Simulation summary

reaction Cu(dmap)2* → Cu(dmap)* + dmap* on Al-terminated θ-CuAl2(001) precovered with 2.7 C2H5 per nm², 1.83 nm² cell, dmap: 1-dimethylamino-2-propoxide
functional: rev-vdW-DF2
remark: the saddle has no imaginary mode on a rigid slab; the surface itself rearranges
length of the breaking Cu-O bond in the transition state: 2.71 Å
Q_ads^TS (Bader, net): -2.41 e
zero-point energy contribution to the forward activation barrier: 0.00 eV